According to transition-state theory on PBEsol with r2SCAN+rVV10's prefactor, an isolated Cu adatom at an Mg-alloyed close-packed step edge on Cu(100) (Mg in alternate edge sites) (remark: the same calculation in r2SCAN+rVV10 missed its lab check on barriers; the adatom is metastable, as it's lower once it enters or rearranges the surface; the added element's arrangement is assumed) has a hopping rate per path along the step edge, at its foot, at 25 °C of 570 s⁻¹, a hopping rate per path along the step edge, at its foot, at 100 °C of 54000 s⁻¹, a hopping rate per path along the step edge, at its foot, at 250 °C of 9.5e+06 s⁻¹ and a hopping rate per path along the step edge, at its foot, at 400 °C of 1.7e+08 s⁻¹.